DFT results

With r2SCAN+U shifted to the HSE06 gap, we obtain for FeAlO<sub>3</sub> (space group Pna2<sub>1</sub>) a refractive index at long wavelengths of 2.00, an electronic permittivity of 4.00, a refractive index at 589 nm of 2.07, a birefringence at long wavelengths of 0.038, a birefringence at 589 nm of 0.043 and a Abbe number of 19.

With r²SCAN, we obtain for Gd<sub>2</sub>OSe<sub>2</sub> (space group Pnma) a field gradient Vzz (O) of -0.64 ×10²¹ V/m², a field gradient's asymmetry (O) of 0.33, a quadrupole coupling size (O) of 0.399 MHz and a highest NQR line (O) of 0.117 MHz.

With r²SCAN, we obtain for BaHf2N3 (space group Immm) an elastic constant (C44) of 95.3 GPa, an elastic constant (C55) of 52.2 GPa and an elastic constant (C66) of 135 GPa.

With r²SCAN, we obtain for Sc<sub>2</sub>ZrRu<sub>2</sub> (space group Cmmm) a formation energy of -0.5 eV/atom.